Simulation summary

At the PBEsol level, the band of the O-H stretch of weakly hydrogen-bonded OH bonded to Si (the higher in wavenumber of 2 such; 2 modes per cell) at the reacting site before the step O-SiMe3* + Al2Me6 → O-Al2Me5* + SiMe4 (earlier: SiMe3(NMe2) binds at O-H and loses NMe2 as HNMe2) on α-cristobalite SiO2(101) with 4.9 single silanols per nm² (1.6 nm² cell) (remark: such values missed their lab check in r2SCAN+rVV10) shows a harmonic wavenumber (intensity-weighted mean) of 3575 cm-1.